Calculated properties

With HSE06, we obtain for Hg3TeS2 [Cc, monoclinic] a computed Eg (direct) of 0.09 eV and a computed band gap including spin-orbit coupling of 0.00 eV. With r2SCAN+rVV10, we obtain for ordered HgTe0.5S0.5 [R3m, rhombohedral] (remark: with most of the surface rearranged) a particle flatness (Wulff model) of 1 and a percentage area of the main crystallographic form in the equilibrium habit of 64 %. With r2SCAN, we obtain for YMnIr [Imma, orthorhombic] a crystallographic density Dx of 10.35 g/cm^3, a formation energy with respect to competing phases of -13 meV per atom, a cohesive energy Ec of 5.49 eV atom⁻¹ and a total DOS at the Fermi energy of 0.62 per eV per atom. With r2SCAN, we obtain for the (10-13) surface of Zr5N4 [P-3m1] a surface formation energy of 1.56 J/m2. With r2SCAN+U, we obtain for CaCo15(CO3)16 [R-3] a crystallographic density Dx of 4.10 g/cm^3 and a formation energy with respect to competing phases of 5 meV per atom. With r2SCAN+rVV10, we obtain for Tl2HfSeS2 [P2_1/m, monoclinic] a heat of formation of -1.13 eV atom⁻¹. Calculations on MnPd3Cu4(010) [Immm, orthorhombic] with r2SCAN yield a workfunction of 4.55 eV. With r2SCAN, we obtain for ErIrSi [Pnma, orthorhombic] (remark: 4f moments left out) a magnetization M of 0.00 μB per atom. Calculations on Hf4TaN4 [I4/m] with r2SCAN yield an elongation ratio of the Wulff shape of 1, a particle flatness (Wulff model) of 1.038, a percentage area of the main crystallographic form in the equilibrium habit of 62 %, a weighted surface energy γ̄ (Wulff shape) of 1.86 J/m2, a ΔEf (5 nm particle) of -1.421 eV atom⁻¹ and a sphericity Ψ of the equilibrium particle shape of 0.83. With r2SCAN, we obtain for RuRh36Sn23 [R3, rhombohedral] (no spin) a heat of formation of -0.29 eV atom⁻¹. With r2SCAN, we obtain for Ti2MnCo5B2 [P4/mbm, tetragonal] a maximum local magnetic moment of 3.32 μ_B, a magnetic polarization J of 0.60 T, a magnitude of the spin polarization at the Fermi level of 56 % and an energy of the lowest non-ferromagnetic order relative to the ferromagnetic state of 11 meV per magnetic atom. Calculations on Cu16Zn7FeSn8Se24S8 [P1] with r2SCAN yield a crystallographic density Dx of 5.41 g/cm^3, a formation energy with respect to competing phases of 20 meV per atom and a cohesive energy Ec of 3.41 eV atom⁻¹. With r2SCAN, we obtain for Ni2InGe [P21/c] an atomic volume of 14.8 Å^3/atom. With r2SCAN, we obtain for Li3FeAl2O6 [C2/m, monoclinic] a shear elastic modulus of 98 GPa and an elastic modulus of 241 GPa. Calculations on Li_i in lithium triniobate (LiNb3O8) [P2_1/c, monoclinic] with the study of a defect in DD-RSH-CAM (with r2SCAN's lattice and size correction) yield a DD-RSH-CAM donor ionization energy of 1.01 eV and a depth of the deepest CTL from the closest band edge (DD-RSH-CAM functional) of 1.01 eV. With r2SCAN, we obtain for CaCu2Al3 [P6/mmm, hexagonal] an rms group velocity of electrons at the Fermi energy of 8.90 10⁵ m/s, an ωp,a of 5.58 eV, an ωp (E ∥ b) of 5.58 eV and a c-axis plasma frequency of 5.36 eV.